DFT results

[rev-vdW-DF2] hydroxylated monoclinic HfO2(001), with 7.6 bridging OH per nm², band of the O-H stretch of OH bonded to two Hf (one mode per cell) at the reacting site before the step O-H* + O-HfCl3* → (O)2HfCl2* + HCl (earlier: HfCl4 binds at O-H and loses Cl as HCl; one surface proton had also moved), 1.1 nm² cell (remark: not checked against measurements): infrared intensity I⊥ (per cell, field perpendicular to the surface plane) = 23 km/mol
[rev-vdW-DF2] α-cristobalite SiO₂(101) surface with 4.9 single silanol groups per nm², band of the Hf-O stretch of OH bonded to Hf and Zr (one mode per cell) at the reacting site after the step Zr-O-H* + HfCl4 → Zr-O-HfCl3* + HCl (earlier: ZrCl4 binds at O-H and loses Cl as HCl, then H2O replaces the grafted group's Cl with OH, releasing HCl (three times)), simulation cell of 1.6 nm² (remark: not checked against measurements; the product may have lower forms; less sure, as it couples to atoms that were held): infrared intensity I⊥ (per cell, field perpendicular to the surface plane) = 4.0 km/mol
[GGA-PBEsol] otherwise H-covered Si(111), band of the bend of SiH bonded to three Si (4 modes per cell) beside the reacting site before the step B2H6(g) → BH3* + BH3(g) (at two neighbouring top atoms (bare Si and bare Si)), 1.2 nm² cell (remark: not checked against measurements): infrared intensity I⊥ (per cell, field perpendicular to the surface plane) = 0.0 km/mol
[GGA-PBEsol] β-Si₃N₄(0001) surface terminated with 6.0 NH₂ and 6.0 NH per nm², band of the twist of CH2 bonded to two C (mixed with the bend of NH bonded to two Si; the lower in wavenumber of 2 such; one mode per cell) at the reacting site after the step Ru(chd)(CO)3 → Ru(chd)(CO)2* + CO (chd = 1,3-cyclohexadiene), simulation cell of 1.5 nm² (remark: not checked against measurements; the product may have lower forms): infrared intensity I⊥ (per cell, field perpendicular to the surface plane) = 1.7 km/mol
[GGA-PBEsol] amorphous InGaZnO₄ slab bearing 6.9 OH per square nanometer of surface, band of the O-H stretch of OH bonded to Ga and In (one mode per cell) at the reacting site after the step O-SiH2(NEt2)* + H2O → O-SiH2(OH)* + HNEt2 (earlier: SiH2(NEt2)2 binds at O-H and loses NEt2 as HNEt2), simulation cell of 1.2 nm² (remark: not checked against measurements; one small patch, and a learned potential made the glass; the product may have lower forms; rough, from few k-points): in-plane infrared intensity Ix + Iy per cell = 14 km/mol
[rev-vdW-DF2] bare Mo(110) surface, band of the bend of OH bonded to three Mo (the higher in wavenumber of 2 such; one mode per cell) at the reacting site before the step OH* → O* + H* (earlier: OH is adsorbed alone), simulation cell of 1.1 nm² (remark: not checked against measurements): infrared intensity I⊥ (per cell, field perpendicular to the surface plane) = 0.0 km/mol
[rev-vdW-DF2] bare Rh(111), band of the C-H stretch of CH3 bonded to C (the lower in wavenumber of 2 such; one mode per cell) at the reacting site before the step Et* + H* → C2H6 (earlier: C2H6 dissociates at a bond to H), 1.0 nm² cell (remark: not checked against measurements): infrared intensity I⊥ (per cell, field perpendicular to the surface plane) = 14 km/mol
[rev-vdW-DF2] hydroxylated α-Al2O3(0001), with 15.3 bridging OH per nm², band of the bend of OH bonded to two Al and Ti (mixed with the bend of OH bonded to two Al; the 3rd highest in wavenumber of 4 such; one mode per cell) at the reacting site after the step O-SiMe3* + TiCl4 → O-TiCl3* + SiMe3Cl (earlier: SiMe3(NMe2) binds at O-H and loses NMe2 as HNMe2), 1.4 nm² cell (remark: not checked against measurements; the product may have lower forms): infrared intensity I⊥ (per cell, field perpendicular to the surface plane) = 98 km/mol
[r2SCAN+rVV10] hydroxylated h-La₂O₃(0001) slab carrying 10.0 OH groups per nm², band of the bend of OH bonded to three La (mixed with the antisymmetric La-O stretch of O bonded to Hf and three La; skeletal bend at La bonded to eight O; the 4th highest in wavenumber of 4 such; one mode per cell) at the reacting site before the step O-H* + O-HfCl3* → (O)2HfCl2* + HCl (earlier: HfCl4 binds at O-H and loses Cl as HCl), simulation cell of 1.2 nm² (remark: not checked against measurements; one of several forms of this termination; less sure, as it couples to atoms that were held): infrared intensity I⊥ (per cell, field perpendicular to the surface plane) = 0.1 km/mol